According to self-consistent phonons (a learned potential corrected by r²SCAN, on DFT's structure as the potential relaxed it when warm), chalcopyrite BeGeP<sub>2</sub> (temperature: 300) has a lowest static phonon frequency in the supercell at room temperature (SCPH, r2SCAN-corrected potential) of 72 1/cm, a static-limit frequency of the lowest-lying mode that doubles the unit cell, from SCPH at room temperature with a machine-learned potential corrected to the r2SCAN level of 103 1/cm, a static SCPH frequency of the lowest zone-center optical mode at room temperature using an r2SCAN-corrected MLIP of 142 1/cm, a lowest optical phonon frequency at q = 0 in the static limit, if the mode is polar, at room temperature from SCPH with a machine-learned potential corrected to r2SCAN of 142 1/cm, a degree of anharmonicity at room temperature with zero-point vibrations included (SCPH, ML potential corrected to r2SCAN) of 0.18 and a mean atomic volume at room temperature by SCPH with an r²SCAN-corrected machine-learned force field of 17.62 Å³/atom.